monoclinic HfO2 (space group P21/c), Sn on Hf's site next to Y on Hf's site, charge +1, spin 1, about C1 symmetry; DD-PBE0 on HSE06 geometries; net spin on all the Hf atoms -0.06 electrons; net spin on all the O atoms 2.06 electrons; net spin on all the Sn atoms -0.01 electrons; net spin on all the Y atoms 0.01 electrons
HfZrO₄ (space group No. 7), (N_{O}–Sc_{Hf}) defect complex, polar orthorhombic phase, alternating Hf/Zr (001) layers, charge state +1, S = 1/2, O site coordinated by 2 Hf and 1 Zr (average distance 2.11 Å), approximately C1 symmetry; PBEsol on HSE06 geometries; net spin on all the Hf atoms 0.01 electrons; net spin on all the N atoms 0.70 electrons; net spin on all the O atoms 0.27 electrons; net spin on all the Sc atoms 0.00 electrons; net spin on all the Zr atoms 0.01 electrons